{"compound": "Cu2NiMo", "space_group": "P4mm", "system": "Co on the Ni site (Co_Ni), 1/8 substitution", "method": "r²SCAN", "a-axis lattice constant [angstrom]": 2.595, "cell length c [angstrom]": 7.270, "mean distance between the dopant and its 12 nearest neighbours [angstrom]": 2.570, "ΔV/V (per-atom volumes) [%]": 0.240}
{"compound": "TiMnAgS4", "space_group": "Imma", "system": "Pb on the Ag site (Pb_Ag), 1/4 substitution", "method": "r²SCAN", "N(E) within ~0.4 eV of E_F [states/eV per atom]": 0.326, "cell spin magnetic moment [μB]": 0.005, "maximum spin magnetic moment on a single atom [μB]": 3.858}
{"compound": "ScSb3Se4Te2", "space_group": "Pm", "method": "MVS", "hole eff. mass (directional harmonic avg.) [mₑ]": 0.267}
{"compound": "CuGe2As3", "space_group": "Imm2", "method": "PBEsol", "atomic volume [Å^3/atom]": 22}